DFT results

C on O's site in monoclinic HfO2 (P21/c) (threefold O site, charge -2, no free-carrier scattering, 1e20 defects/cm³) was studied in r²SCAN + T-matrix and Boltzmann transport (remark: this method missed its lab check on dopants that give free carriers; the host's anharmonic force constants fit less well than usual), where its mean phonon-defect scattering rate τ⁻¹ at 1.5 THz from the mass perturbation V$_{M}$ alone equals 0.00061 ns⁻¹, its mean phonon-defect scattering rate τ⁻¹ at 2 THz from the mass perturbation V$_{M}$ alone equals 0.0018 ns⁻¹, its mean phonon-defect scattering rate τ⁻¹ at 3 THz from the mass perturbation V$_{M}$ alone equals 0.0091 ns⁻¹, its mean phonon-defect scattering rate τ⁻¹ at 4 THz from the mass perturbation V$_{M}$ alone equals 0.058 ns⁻¹, its mean phonon-defect scattering rate τ⁻¹ at 6 THz from the mass perturbation V$_{M}$ alone equals 1.0 ns⁻¹ and its mean phonon-defect scattering rate τ⁻¹ at 8 THz from the mass perturbation V$_{M}$ alone equals 15 ns⁻¹.
Within HSE06+D3(BJ)//r²SCAN+rVV10, a 2-atom Au cluster on bare Ge(100), with buckled dimers (p(2×2)) (lowest form found, unreacted with the surface) (remark: the same calculation in r2SCAN+rVV10 missed its lab check; may include a change of the surface itself) is found to have an energy gain per atom on clustering of isolated adatoms (positive if clustering is favorable) of 0.09 eV, a reaction energy for cluster(N) → cluster(N−1) + isolated adatom, all adsorbed of 0.17 eV and a cohesive energy per atom of the adsorbed cluster, including its bonding to the surface, vs. free atoms (positive = bound) of 2.88 eV.
A surface N atom (bonded to H and 4 Ta; 0.3 Å above the adsorbate-free surface's top heavy atom) beside reacted HCOOH (split into CHO2 (on Ta) and H (on N)) on clean c-TaN(100) with a distorted structure (θ = 0.65 nm⁻²) was studied in r²SCAN on r²SCAN+rVV10 geometries (remark: the thin slab distorts; the surface is metastable, as it has a lower form; other products may be lower), where its net Bader charge of the nitrogen atom in the ground state equals -1.55 e and its q$_{Bader}$(N) with the core hole (hole charge included) equals -1.39 e.
A C atom (bonded to H and 2 C, and to Rh of the surface) of intact adsorbed hexafluoroacetylacetone (enol) on pristine rhodium (111) substrate (θ = 1.01 nm⁻²) was studied in RPBE ΔSCF on r²SCAN+rVV10 geometries (remark: its lab check passed, but had no case like this), where its C 1s BE (vs. E$_{F}$, one-point calibration to experiment) equals 284.37 eV.
the aqueous equilibrium [GeCl4(OH)(H2O)]⁻ ⇌ [GeCl4(OH)2]²⁻ + H⁺ was studied in ωB97M-V/C-PCM//B3LYP-D4 with no outer waters and a literature proton hydration energy (remark: the same calculation in ωB97M-V/SMD missed its lab check), where its pKa (25 °C) equals 0.7.
Within LAK + Boltzmann transport with a constant mean free path, Pd$_{3}$P (Pnma) (structure optimized with r2SCAN, axes chosen so that b > a > c) (remark: the same calculation in r2SCAN missed its lab check) is found to have an ordinary low-field Hall coefficient R$_{H}$ for B ∥ a at 295 K (negative for electrons) of 0.894 ×10⁻¹⁰ m³/C, an ordinary R$_{H}$ at 295 K (H ∥ b, low-field limit, negative if electron-like) of -1.69 ×10⁻¹⁰ m³/C, a low-field ordinary R$_{H}$ (295 K, H ∥ c) of -1.74 ×10⁻¹⁰ m³/C and an ordinary Hall coefficient R$_{0}$ in the weak-field limit at 295 K, averaged over directions (negative for electron-like carriers) of -0.843 ×10⁻¹⁰ m³/C.
Within r2SCAN, an O atom (bonded to 2 In and 1 Ga; 2.99 Å from the defect) at interstitial H (charge -1; as a hydroxyl; nearest metals Ga at 2.3 Å, Zn at 2.6 Å, Ga at 2.7 Å, Ga at 3.0 Å and In at 3.6 Å) in amorphous InGaZnO4 of low density (5.24 g/cm³) (remark: such values missed their lab check; a learned potential made the glass; metals trap two of the electrons, and in HSE06 such forms are almost never as stable as charge +1) is found to have a ¹⁷O quadrupolar coupling constant C_Q of 4.31 MHz and an EFG asymmetry parameter η of 0.86.
the gas-phase electron-impact dissociative ionization e + SnH$_{2}$(OH)$_{2}$ → SnH$_{2}$(OH)⁺ + OH + 2e was studied in CCSD(T)//ωB97X-D3(BJ) (remark: not checked against measurements), where its minimum energy thermochemically required for the reaction at 0 K equals 11.50 eV.
Within r²SCAN+rVV10, the reaction MoO2Br2 → MoOBr2* + O* at a full inhibitor layer of acetylacetone (enol) (bound by Hacac → C5H7O2* + ½ H2; 3.3 per nm²) on clean (110) surface of molybdenum (1.54 nm² periodic slab model) (remark: not checked against measurements) is found to have a reaction energy to the adsorbed products, relative to the separated reactants of -1.77 eV.
The band of the Si-Cl stretch of Cl bonded to Si (mixed with the motion of the slab's own bonds; one mode per cell) at the reacting site before the step Cl* + H* → HCl(g) (at the two atoms of one dimer (Si-Cl and Ge-H)) on otherwise clean Si(001)-2×1 (2.4 nm² cell) was studied in PBEsol (remark: not checked against measurements), where its infrared band strength per cell for out-of-plane polarisation equals 17 km/mol.
Within ωB97M-V//ωB97X-D3(BJ), gas-phase fragmentation of the AlBr$_{2}$⁻ anion to Br⁻ and neutral AlBr (remark: not checked against measurements) is found to have a dissociation energy D_0 of 1.48 eV.
the gas-phase dissociative ionization e⁻ + IrBr(CO) → Ir(CO) + Br⁺ + 2 e⁻ was studied in B2GP-PLYP-D3(BJ)//ωB97X-D3(BJ) (remark: not checked against measurements), where its minimum energy thermochemically required for the reaction at 0 K equals 14.43 eV.
dicobalt hexacarbonyl tert-butylacetylene adsorbed on Ru(0001), with a quarter layer of O in hcp hollows (2×2) (coverage 0.57 per nm², reacted: split into Co2C12H9O6 (on O and Ru) and H (on Ru), 1 C-H bond opened) was studied in rev-vdW-DF2 (remark: not checked against measurements; other products may be lower), where its reaction energy for chemisorption from the gas, with reaction at the surface (negative = exothermic) equals -4.15 eV.
An O atom (bonded to 1 In, 1 Ga and 1 Zn at 1.86 to 2.15 Å) in amorphous InGaZnO_x (In/Ga/Zn molar ratio 2/2/1) (no defects, quench #5) was studied in HSE06 on r²SCAN geometries (remark: such values missed their lab check; a learned potential made the glass), where its ¹⁷O quadrupolar coupling constant C_Q equals 6.19 MHz.
Within r²SCAN+rVV10, bis(ethylcyclopentadienyl)ruthenium adsorbed on a full inhibitor layer of pivalic acid (bound by tBuCOOH → C5H9O2* + ½ H2; 3.4 per nm²) on clean (111) surface of copper (1.48 nm² periodic slab model) (remark: not checked against measurements) is found to have an E$_{ads}$ of the molecule (negative = bound) of -0.55 eV.
Within r²SCAN+rVV10, one CH4 molecule in a-SiO$_{2}$ (normal density, bond-switching model) (remark: not checked against measurements; the glass is a bond-switching model) is found to have an activation energy for permeation, from the gas phase to the top of the easiest path through the glass (median of 5 cells) of 1.32 eV, a median ZPE-corrected permeation barrier over 5 cells, from the free gas to the highest point of the easiest path through the amorphous network of 1.47 eV, an activation energy for diffusion, from the most stable site to the top of the easiest path through the glass (median of 5 cells) of 1.59 eV and a migration energy E$_{m}$ including zero-point energy (highest point of the easiest path across the glass, relative to the most stable site, 5-cell median) of 1.70 eV.
Within scalar-relativistic CCSD(T), a free pair of neutral cesium and iridium atoms (lowest electronic state found, head-on collision, vs. center-of-mass energy) (remark: not checked against measurements) is found to have a classical turning point at 300 eV of 1.028 Å.
Within HSE06, Si adsorbed on free-standing single-layer 2H-MoTe$_{2}$ (remark: the same atoms are lower as another defect; not checked against measurements) is found to have a binding energy of the free neutral atom to the sheet (positive if bound) of 1.12 eV.
A Ga atom (bonded to 4 O; 3.91 Å from the defect) at an O vacancy (charge +2; the missing O was bonded to 1 In, 1 Ga and 1 Zn; nearest metals Ga at 1.9 Å, In at 2.1 Å, Zn at 2.3 Å, Zn at 3.2 Å and Zn at 3.3 Å) in amorphous InGaZnO_x (In/Ga/Zn molar ratio 1/1/4) was studied in r2SCAN (remark: not checked against measurements; a learned potential made the glass; includes a lasting rearrangement of the glass; without the cell's charged background, about 0.2 eV higher per unit of positive charge; with the core hole its sign may differ), where its initial-state gallium 1s core-electron binding energy minus its mean value in the film without defects equals 0.20 eV and its defect-induced initial-state shift in the Ga 1s binding energy of the same atom equals 0.02 eV.
Al5Mo (R-3c) was studied in r²SCAN + Boltzmann transport (remark: this method missed its lab check), where its a-axis phonon-limited resistivity at 295 K equals 20.1 uOhm cm, its electron-phonon resistivity at 295 K along [001] equals 20.0 uOhm cm and its orientationally averaged phonon-limited resistivity at 295 K equals 20.1 uOhm cm.
Within CCSD(T)//PBE0-D3(BJ), the gas-phase reaction CH3NHCH2CH2N(CH3)CH3 → CH3NHCH2CH2NCH3 + CH3 (remark: not checked against measurements) is found to have an enthalpy of reaction at 298 K of 314.6 kJ/mol.
Sr$_{4}$Ti$_{3}$O$_{10}$ in the Ruddlesden-Popper structure with lanthanum on strontium sites and aluminum on titanium sites (2 La and 2 Al in 2 formula units) (lowest arrangement found, stress-free, space group C2, the ideal Ruddlesden-Popper cell's axes a ≤ b) was studied in PBEsol on r²SCAN+rVV10 geometries (remark: not checked against measurements), where its average Born effective charge of Sr along the a axis equals 2.46 e, its average Born dynamical charge of Sr along b equals 2.46 e, its Born effective charge along c averaged over all Sr ions equals 2.81 e, its average Born effective charge of La along the a axis equals 4.45 e, its average Born dynamical charge of La along b equals 4.44 e and its Born effective charge along c averaged over all La ions equals 3.74 e.
Within scalar-relativistic r²SCAN, a free pair of neutral beryllium and lead atoms (lowest electronic state located, positive if the negative end points away from Pb) is found to have a dipole moment at a separation of 1 Å of 0.58 D, a dipole moment at a separation of 1.1 Å of 0.72 D, a dipole moment at a separation of 1.2 Å of 0.72 D, a dipole moment at a separation of 1.3 Å of 0.56 D, a dipole moment at a separation of 1.4 Å of 0.62 D and a dipole moment at a separation of 1.5 Å of 0.31 D.
Within PBEsol + defect scattering theory, off-center H on Si's site in TiSi$_{2}$ (Fddd) (a < b < c axis setting) (remark: not checked against measurements) is found to have an orientationally averaged specific residual resistivity (dilute limit) of 27.0 μΩ cm per at.%.
Within r²SCAN + T-matrix and Boltzmann transport, interstitial Al in zinc-blende BP (F-43m) (charge +3, no free-carrier scattering) (remark: this method missed its lab check on dopants that give free carriers) is found to have a lattice contribution to the thermal conductivity at 300 K with 1 × 10¹⁷ defects per cm³ of 472 W m⁻¹ K⁻¹, a κ$_{L}$ at 300 K with 1 × 10¹⁸ defects/cm³ of 465 W m⁻¹ K⁻¹, a phononic thermal conductivity at 300 K with 1 × 10¹⁹ defects per cubic centimetre of 410 W m⁻¹ K⁻¹, a phononic thermal conductivity at 300 K with 1 × 10²⁰ defects per cubic centimeter of 241 W m⁻¹ K⁻¹ and a lattice thermal conductivity (LTC) with 1 × 10^21 defects/cm^3 at T = 300 K of 96.5 W m⁻¹ K⁻¹.
Within scalar-relativistic r²SCAN, a free pair of neutral arsenic and gold atoms (lowest electronic state found, unrestricted calculation) is found to have a twice the total spin projection (2S_z) at 1.4 Å of 2, a twice the total spin projection (2S_z) at 1.5 Å of 2, a twice the total spin projection (2S_z) at 1.6 Å of 2, a twice the total spin projection (2S_z) at 1.8 Å of 2, a twice the total spin projection (2S_z) at 2 Å of 2 and a twice the total spin projection (2S_z) at 2.2 Å of 2.
Within RPBE//rev-vdW-DF2, the reaction Hf(N(CH3)2)2(NH)* → Hf(N(CH3)2)2N* + H* on Hf/N-terminated HfN(100) (remark: this method puts whole depositions too far uphill; the program warned about an electronic state) is found to have a ΔE$_{r}$ (each adsorbed species calculated separately) of -0.17 eV.
Within HSE06, an O vacancy in amorphous In-Ga-Zn oxide (In:Ga:Zn = 1:4:1) (174-atom sample no. 2) (remark: a learned potential made the glass; not checked against measurements) is found to have a migration energy for long-range transport measured from the global-minimum site, charge state +2 of 1.26 eV.
Bis(cyclopentadienyl)dimethylhafnium adsorbed on a full inhibitor layer of acetylacetone (enol) (bound by Hacac + NH2* → C5H7O2* + NH3; 3.4 per nm²), less one molecule per cell, on a-Si$_{3}$N$_{4}$ with an areal density of 4.3 per nm² for NH$_{2}$ and 4.3 per nm² for NH (supercell area 1.16 nm², p$_{gas}$ = 10 Pa) was studied in transition-state theory on rev-vdW-DF2//r²SCAN+rVV10 (remark: not checked against measurements; one patch of a glass that a learned potential made; the slab has a lower form; with estimated vibrations), where its log10 of the equilibrium fractional coverage by the intact molecule at 250 °C, ignoring reactions equals -8.0.
Within r²SCAN+rVV10, a free-standing (101) film of 5 cation layers cut from rutile (P42/mnm) GeO2 (bare) (remark: not checked against measurements) is found to have an effective CN in cation plane 1, numbered from the surface inward and averaged over both faces of 4.1, an effective CN in cation plane 2, numbered from the surface inward and averaged over both faces of 6.0 and an effective CN in cation plane 3, numbered from the surface inward and averaged over both faces of 6.0.
Within B3LYP-D4/C-PCM, OH⁻-mediated Ga–Sb bond scission in the GaSb model cluster GaCl$_{2}$(H$_{2}$O)-SbH$_{2}$ in water (explicit solvation by 3 extra waters, 1 molar etchant, hydrolytic mechanism) (remark: this method missed its lab check; the metal has fewer neighbors than in many solids, so may react far more easily than its film; the metal may hold too few waters; ωB97M-V's barriers on metals are below measured ones) is found to have an increase in Gibbs energy at 25 °C across the pair of points setting the barrier in ωB97M-V of 173.1 kJ/mol.
Within r2SCAN, Cu on Ta's site in TaSi2 (P6222) (rich limits set by the pure elements or spontaneous vacancies, ignoring other compounds) (remark: not checked against measurements) is found to have a Cu impurity formation energy in the Ta-rich limit, referenced to bulk Cu of 3.38 eV and a Cu impurity formation energy in the Si-rich limit, referenced to bulk Cu of 2.00 eV.